Computed values

crystal; space group; method; remark; result
Ga2SnSiS6; P1; r2SCAN+rVV10; -; volume 23 Å^3/atom
rhombohedral scandium actinium oxide (ScAc3O6); R3; r2SCAN meta-GGA; -; volume 17 Å^3/atom
orthorhombic Y2O2S; Immm; r2SCAN meta-GGA; -; formation energy -3.4 eV per atom
cubic cesium copper scandium bromide (Cs2CuScBr6); Fm-3m; r2SCAN meta-GGA; without LO-TO splitting; highest phonon wavenumber at q = 0 (without LO–TO splitting) 220 cm^-1
cubic cesium tin sulfide (Cs2Sn2S5); P-43m; r2SCAN+rVV10 with independent particles and HSE06's gap; -; "high-frequency dielectric constant ε∞ in the independent-particle approximation 3.81; reciprocal dispersive power 13.3; polarization anisotropy of the absorption onset 0.00 eV; maximum theoretical power conversion efficiency (PCE) of a solar absorber layer 500 nm thick 1.9 %; abs. coeff. (589 nm) 0.00 per μm"
orthorhombic PbGeS2; Pmc2_1; r2SCAN+rVV10; -; magnetization M 0.0 μB/atom
orthorhombic Th2PON; Amm2; r2SCAN meta-GGA; -; magnetization M 0.0 μB/atom
BaSrNb2O6; P4/mmm; r2SCAN meta-GGA; -; "mean imaginary relative permittivity ε″ due to interband transitions in the 800–2500 nm range 0.3; volume-normalized absorption cross-section of a small spherical particle in water, averaged over λ = 700–1350 nm 52.8 μm² per μm³; volume-normalized absorption cross-section of a small spherical particle in water, averaged over λ = 400–700 nm 10.5 μm² per μm³"